Calculated properties

HSE06 hybrid DFT gives Sr2PdAl3 in P-6m2 a calculated Eg of 0.00 eV.

HSE06 hybrid DFT gives trigonal Al3BP3Sb in P3m1, no. 156 (at 2 GPa) an average volume per atom of 19.7 Å³/atom.

DFT-LDA gives hexagonal LaNbSi3 in P63/mmc, no. 194 an electronic DOS in a window of about ±0.2 eV centered on the Fermi energy of 0.470 states/eV per atom.

DFT (PBEsol) predicts that SrLuPt2Ga2 in P-3m1 has an elastic tensor component C33 of 92.18 GPa, an elastic tensor component C44 of 26.10 GPa, a polarization-averaged intraband plasma energy of 5.023 eV, an ωp (basal plane) of 5.803 eV, an intraband plasma frequency ωp (E ∥ c) of 2.887 eV and a directionally averaged resistivity–mean free path product of 13.07 10⁻¹⁶ Ω m².

r2SCAN meta-GGA predicts that hexagonal CaHfCu4Al2 in P-6m2, no. 187 has a phonon-limited basal-plane resistivity at 300 K of 16.94 uOhm cm, an e-ph resistivity at 300 K (I ∥ c) of 70.18 uOhm cm, an e-ph coupling constant of 0.282 and an electronic MFP λe (T = 300 K) of 7.966 nm.

DFT-LDA gives SnGe5Pb2 in Cmm2 an electronic DOS in a window of about ±0.2 eV centered on the Fermi energy of 0.084 states/eV per atom.

DFT (PBEsol) gives Y2IrRh in Fm-3m an average volume per atom of 19.4 Å³/atom.

DFT (PBEsol) gives orthorhombic SrInAgSe3 in Cmcm, no. 63 (remark: without LO-TO splitting) a maximum zone-center phonon frequency (no LO-TO splitting) of 181 cm-1.